InAlGa2P4 in Pm, No. 6 | r²SCAN (remark: doubtful: it includes the strain energy of another functional's geometry) | enthalpy of formation: -0.51 eV atom⁻¹
MnCo in P-6m2 | PBEsol | enthalpy of formation: -0.03 eV atom⁻¹